formula	space group	functional	result
K4Al2Nb11O20F	I4/mmm	r2SCAN	absolute value of the nuclear quadrupole coupling constant of aluminum 2.14 MHz; highest pure quadrupole resonance frequency of aluminum 0.641 MHz; EFG V$_{zz}$ (F) 6.78 ×10²¹ V/m²; (V$_{xx}$ − V$_{yy}$)/V$_{zz}$ at the F site 0.00
Tl3I2Br	Immm	r²SCAN+rVV10	electron band mass 0.34 m_0
Ni$_{15}$Zn$_4$Ge	P4/mmm	r2SCAN	product of resistivity and electron mean free path along the least favourable axis 16.9 ×10⁻¹⁶ Ω m²; spin polarization P of the electric current 22 %
Li$_4$NbO$_4$	I4/m	r2SCAN	absolute value of the nuclear quadrupole coupling constant of niobium 335 MHz; highest pure quadrupole resonance frequency of niobium 55.9 MHz; EFG V$_{zz}$ (O) 4.41 ×10²¹ V/m²; (V$_{xx}$ − V$_{yy}$)/V$_{zz}$ at the O site 0.26; absolute value of the nuclear quadrupole coupling constant of oxygen 2.73 MHz; highest pure quadrupole resonance frequency of oxygen 0.809 MHz